{"compound": "(10-10) Bi2La3Se surface", "space_group": "P-3m1", "system": "t_film = 3.9 Å", "method": "HSE03", "theoretical band gap [eV]": 0.00}
{"compound": "(11-20) RuV2 surface", "space_group": "P-3m1", "system": "t_film = 8.4 Å", "method": "GGA-PBEsol", "theoretical band gap [eV]": 0.00}
{"compound": "NdCo2P2", "space_group": "I4/mmm", "system": "(100) surface, 7.6 Å film", "method": "PBEsol+DMFT", "remark": "4f levels left out", "theoretical band gap [eV]": 0.00}
{"compound": "(110) Al5Ni4Ti surface", "space_group": "P4/mmm", "system": "t_film = 8.0 Å", "method": "HSE12s", "theoretical band gap [eV]": 0.00}